Simulation summary

compound & system & theory & remark & solute binding energy relative to an interstitial site in bulk Ru, negative if bound [eV] \\
\hline
N at the Σ13 (31-40) symmetric tilt grain boundary about [0001] in hcp Ru & most stable interstitial site, one solute atom per 0.83 nm² & r2SCAN meta-GGA & this method missed its lab check & -1.52 \\